DFT results

VASP (PBEsol, Makov-Payne) run on lone Sn in HfO2 at Δμ(O) = −2 eV finished: first-electron trap depth = 0.444 eV, optical trap depth of the first electron = 1.40 eV, effective electron correlation energy U = -0.226 eV, E_binding = 0.000 eV